{"compound": "single Hf adatom on uncoated TiC(100)", "method": "r2SCAN+rVV10", "shortest distance to an C atom at the transition state of the lowest-barrier hop [Å]": 1.96, "height h at the TS of the most favorable hop, above the top atom of the clean surface [Å]": 1.98, "Bader charge at the transition state of the lowest-barrier hop [e]": 0.73, "magnitude of the adatom's Hirshfeld spin moment at the transition state of the lowest-barrier hop [μ_B]": 1.17}
{"compound": "single Mg adatom on uncoated TaC(100)", "method": "r2SCAN+rVV10", "shortest distance to an C atom at the transition state of the lowest-barrier hop [Å]": 2.71, "height h at the TS of the most favorable hop, above the top atom of the clean surface [Å]": 2.25, "Bader charge at the transition state of the lowest-barrier hop [e]": 0.75, "magnitude of the adatom's Hirshfeld spin moment at the transition state of the lowest-barrier hop [μ_B]": 0.00}